{"formula": "WSeO6", "sg": "P4/mmm, no. 123", "xc": "PET-OMat-S (machine-learned potential)", "elastic constant C44 [GPa]": 74.92}
{"formula": "TaW3S6Te2", "sg": "P-6m2, no. 187", "xc": "PBE+D3(BJ)", "formation energy [eV/atom]": -0.74}
{"formula": "PbNi3SnS2", "sg": "R-3m, no. 166", "xc": "SevenNet-l3i5 (machine-learned potential)", "formation energy [eV/atom]": -0.38}
{"formula": "SnBi2Te4", "sg": "I-4m2, no. 119", "xc": "GGA-PBEsol", "volume [Å³/atom]": 34.2}
{"formula": "PbSnO2", "sg": "P4mm", "case": "+1.5% uniaxial strain along [110], other dimensions held", "xc": "rev-vdW-DF2", "calculated smallest direct gap [eV]": 1.906}
{"formula": "Sn2Ge2STe3", "sg": "Cm, no. 8", "xc": "PET-MAD-S 1.6 (machine-learned potential)", "volume [Å³/atom]": 28.6}
{"formula": "layered perovskite Na2La2Ti3O10", "xc": "r²SCAN", "electron effective mass [m_e]": 0.62}
{"formula": "RuCoCu4Al6", "sg": "P2/m, no. 10", "case": "1.5 GPa", "xc": "GGA-PBEsol", "volume [Å³/atom]": 13.4}